DFT results

Within r2SCAN+rVV10, triclinic Nb1 S5 Y2 [P1] is found to have a volume per atom of 20 A^3/atom. cubic Cs4 Si1 Te4 [P4̄3m] was studied in r2SCAN+rVV10, where its ρ equals 4.29 g cm⁻³, its formation energy with respect to competing phases equals 65 meV per atom and its cohesion energy equals 2.98 eV per atom. Within r2SCAN+U, orthorhombic NFO [Pmma] is found to have a heat of formation of -1.5 eV per atom. In experiments on NiFe2O4 (trevorite, Fd-3m), the formation enthalpy is -258.1 kcal/mol. SrScO2 [C2/c] was studied in r2SCAN meta-GGA, where its volume per atom equals 19 A^3/atom. Within r2SCAN+rVV10, monoclinic C1 Pt3 Te1 [P2/m] is found to have a ρ of 13.44 g cm⁻³, a formation energy with respect to competing phases of 77 meV per atom, a cohesion energy of 5.79 eV per atom and an electronic DOS g(EF) of 0.75 per eV per atom. Hf2Se5 [Pmm2] was studied in r2SCAN+rVV10, where its ρ equals 6.87 g cm⁻³, its formation energy with respect to competing phases equals 92 meV per atom and its cohesion energy equals 5.08 eV per atom. trigonal Bi1 Cu2 V1 [P3̄] was studied in r2SCAN+rVV10, where its heat of formation equals 0.0 eV per atom. MnGaAlTe3Se [P3m1] was studied in r2SCAN+rVV10, where its ρ equals 5.14 g cm⁻³, its formation energy with respect to competing phases equals 73 meV per atom, its cohesion energy equals 3.46 eV per atom and its electronic DOS g(EF) equals 0.07 per eV per atom. CuAuTa2Se5 [Cmcm] was studied in r2SCAN+rVV10, where its heat of formation equals -0.5 eV per atom. Within r2SCANh, CuNiF7 [P-1] is found to have a theoretical minimum direct band gap of 1.52 eV, a ρ of 3.84 g cm⁻³ and a formation energy with respect to competing phases of 88 meV per atom. monoclinic F1 Ir2 O3 [C2/m] was studied in r2SCAN meta-GGA (remark: the magnetic order is undecided), where its maximum local magnetic moment equals 0.16 Bohr magnetons, its μ0M equals 0.04 T, its magnitude of the spin polarisation P at the Fermi energy equals 3 % and its energetic preference for ferromagnetism over the lowest-lying alternative ordering equals 0.0 meV per magnetic atom. Within r2SCAN meta-GGA, tetragonal Co1 Fe1 Ir1 Pt1 [P4/mmm] is found to have a ρ of 15.63 g cm⁻³, a formation energy with respect to competing phases of 36 meV per atom, a cohesion energy of 5.72 eV per atom and an electronic DOS g(EF) of 0.49 per eV per atom.